Compound & System & Theory & Remark & Smallest bond length between H of the adsorbate and Mo of the surface [Å] & Length of the H–H bond in the adsorbed state [Å] \\
\hline
H2* on (CH3)3CN-precovered Mo(321), 3.0 (CH3)3CN nm⁻² & periodic surface cell of 1.67 square nanometres & rev-vdW-DF2 & the layer rearranges into a higher form than its reference, and a lower one may exist; an adsorbed state may be short-lived; it may split as it lands; the layer has a lower arrangement that the search missed; the search may have missed a lower arrangement of the layer & 1.89 & 0.90 \\